formula  method  ΦBn [eV]
Au (001) coating on NaCl (110)  r2SCAN+rVV10 with HSE06 band edges  3.29